{"formula": "silicon (Si)", "case": "In_Si-Te_Si pair, charge 0, spin 1/2, about C3v symmetry, nucleus: In with 3 Si at 2.50 Å and 1 Te at 2.85 Å, part of the defect, 4.35 Å from the atom with the most spin", "xc": "r2SCAN on HSE06 geometries", "remark": "the cell is far too small for this state", "net spin on the atom (in its Voronoi cell) [electrons]": 0.011}
{"formula": "4H-silicon carbide", "case": "Ca_Si center, 4H polytype, charge +1, spin 3/2, on the quasi-cubic site of Si, about Cs symmetry, nucleus: Si with 4 C at 1.86 to 1.89 Å, 1.86 Å from the atom with the most spin, mean of 6 alike", "xc": "HSE06", "remark": "a state with opposed spins is lower; the ground state is unsure", "net spin on the atom (in its Voronoi cell) [electrons]": 0.002, "net s spin on the atom (in its PAW sphere) [electrons]": -0.003, "net p spin on the atom (in its PAW sphere) [electrons]": -0.008, "net d spin on the atom (in its PAW sphere) [electrons]": 0.009}
{"formula": "monoclinic hafnia", "case": "La_Hf-S_O pair, charge 0, spin 1/2, on the O site with 3 Hf at a mean 2.08 Å, about C1 symmetry, nucleus: Hf with 6 O at 2.05 to 2.20 Å and 1 S at 2.49 Å, 2.49 Å from the atom with the most spin", "xc": "DD-PBE0 on HSE06 geometries", "remark": "this charge is never the stable one", "net spin on the atom (in its Voronoi cell) [electrons]": 0.002}
{"formula": "HZO (HfZrO4)", "sg": "Pc, No. 7", "case": "La_Zr-Sc_Hf pair, polar orthorhombic phase, Hf and Zr in alternate (001) planes, charge -1, spin 1/2, about C1 symmetry, nucleus: Hf with 7 O at 2.03 to 2.26 Å, 3.98 Å from the atom with the most spin", "xc": "HSE06", "remark": "this charge is never the stable one", "net spin on the atom (in its Voronoi cell) [electrons]": 0.007, "net p spin on the atom (in its PAW sphere) [electrons]": 0.002, "net d spin on the atom (in its PAW sphere) [electrons]": 0.004}
{"formula": "α-quartz silica", "sg": "P3221, No. 154", "case": "As_Si-Hf_Si pair, charge 0, spin 1/2, about C1 symmetry, nucleus: Hf with 5 O at 1.91 to 2.84 Å, part of the defect, 3.24 Å from the atom with the most spin", "xc": "HSE06", "remark": "this charge is never the stable one", "net spin on the atom (in its Voronoi cell) [electrons]": 0.000}
{"formula": "indium phosphide (InP)", "case": "Ga_P center, charge 0, spin 1, about C3v symmetry, nucleus: Ga with 4 In at 2.54 to 2.69 Å, part of the defect and with the most spin", "xc": "HSE06", "remark": "the ground state is unsure", "net spin on the atom (in its Voronoi cell) [electrons]": 0.632, "net s spin on the atom (in its PAW sphere) [electrons]": -0.001, "net p spin on the atom (in its PAW sphere) [electrons]": 0.454, "net d spin on the atom (in its PAW sphere) [electrons]": 0.016}
{"formula": "zircon-type hafnium silicate", "case": "F_O-F_O pair, charge +1, spin 1/2, about C2 symmetry, nucleus: Hf with 8 O at 2.11 to 2.31 Å, 5.52 Å from the atom with the most spin, mean of 2 alike", "xc": "PBEsol on HSE06 geometries", "remark": "this charge is never the stable one", "net spin on the atom (in its Voronoi cell) [electrons]": 0.001}
{"formula": "hexagonal La2O3", "sg": "P-3m1", "case": "Cu on La's site, charge +1, spin 1/2, about C1 symmetry, nucleus: Cu with 4 O at 1.84 to 1.88 Å and 2 La at 3.21 Å, part of the defect, 3.65 Å from the atom with the most spin", "xc": "HSE06", "remark": "a lower, rearranged state exists", "net spin on the atom (in its Voronoi cell) [electrons]": -0.002}
{"formula": "gallium arsenide (GaAs)", "case": "Ta_Ga center, charge +1, spin 1/2, about D2d symmetry, nucleus: Ta with 4 As at 2.50 Å, part of the defect and with the most spin", "xc": "HSE06", "net spin on the atom (in its Voronoi cell) [electrons]": 0.812, "net s spin on the atom (in its PAW sphere) [electrons]": 0.147, "net d spin on the atom (in its PAW sphere) [electrons]": 0.643}
{"formula": "rutile (titanium dioxide)", "case": "Pt_Ti center, charge +2, spin 1, about C1 symmetry, nucleus: O with 3 Ti at 1.91 to 2.00 Å, 2.77 Å from the atom with the most spin, mean of 2 alike", "xc": "r2SCAN on HSE06 geometries", "net spin on the atom (in its Voronoi cell) [electrons]": 0.019}
{"formula": "aluminum nitride (AlN)", "case": "B_Al-V_Al pair, charge -1, spin 1, about C1 symmetry, nucleus: Al with 4 N at 1.87 to 1.95 Å, 1.95 Å from the atom with the most spin", "xc": "r2SCAN on HSE06 geometries", "net spin on the atom (in its Voronoi cell) [electrons]": 0.000}
{"formula": "gallium phosphide (GaP)", "case": "V_Ga-H_i pair, charge 0, spin 1, about C3v symmetry, nucleus: P with 3 Ga at 2.34 to 2.36 Å, with the most spin, mean of 3 alike", "xc": "PBEsol on HSE06 geometries", "net spin on the atom (in its Voronoi cell) [electrons]": 0.334}
{"formula": "cubic yttria", "case": "Sb_Y center, charge +1, spin 1/2, on the Y site with 6 O at a mean 2.28 Å, about C3 symmetry, nucleus: Y with 6 O at 2.23 to 2.40 Å, 3.52 Å from the atom with the most spin, mean of 3 alike", "xc": "PBEsol on HSE06 geometries", "remark": "this charge is never the stable one", "net spin on the atom (in its Voronoi cell) [electrons]": 0.008}
{"formula": "alpha-aluminum oxide", "sg": "R-3c, No. 167", "case": "Mo_Al center, charge +2, spin 1/2, about C1 symmetry, nucleus: Mo with 6 O at 1.81 to 2.02 Å, part of the defect and with the most spin", "xc": "DD-PBE0 on HSE06 geometries", "net spin on the atom (in its Voronoi cell) [electrons]": 0.792}
{"formula": "beta-silicon nitride", "case": "Ag_Si center, charge 0, spin 3/2, about Cs symmetry, nucleus: Si with 4 N at 1.67 to 1.75 Å, 3.61 Å from the atom with the most spin, mean of 2 alike", "xc": "DD-PBE0 on HSE06 geometries", "net spin on the atom (in its Voronoi cell) [electrons]": 0.008}
{"formula": "monoclinic ZrO2", "sg": "P21/c", "case": "Y on Zr's site, charge +1, spin 1, about C1 symmetry, nucleus: Y with 7 O at 2.17 to 2.37 Å, part of the defect, 2.37 Å from the atom with the most spin", "xc": "PBEsol on HSE06 geometries", "remark": "a lower, rearranged state exists", "net spin on the atom (in its Voronoi cell) [electrons]": -0.005}
{"formula": "rutile SnO2", "sg": "P42/mnm", "case": "Zn on Sn's site, charge +2, spin 2, about C2v symmetry, nucleus: Sn with 6 O at 2.00 to 2.16 Å, 2.16 Å from the atom with the most spin, mean of 2 alike", "xc": "DD-PBE0 on HSE06 geometries", "remark": "a lower, rearranged state exists", "net spin on the atom (in its Voronoi cell) [electrons]": -0.006}